Simulation summary

With PBEsol, we obtain for the (100) surface of PdNiGe2 (space group Pmn21) (7.0 Å film) a work function φ of 4.55 eV.
With r²SCAN, we obtain for a neutral As-on-Ga antisite (site 3 of 5) in In2Ga5As7 (space group P1) (28-atom cell) a calculated energy of the lowest unoccupied state relative to the highest occupied state of 0.000 eV.
Calculations on a sheet of AsSbCl3I3 (space group P3) (2 layers) with PBE+D3(BJ) (remark: doubtful) yield an E_vac − E_CBM of 4.72 eV.
Calculations on NbAlN2Br2 (space group Pm) with PBE+D3(BJ) yield a minimum optical phonon frequency ω_min at the Γ point (imaginary modes negative) of 84.64 1/cm, a direction-averaged optical dielectric constant of 6.695 and an isotropically averaged refractive index n(λ → ∞) of 2.587.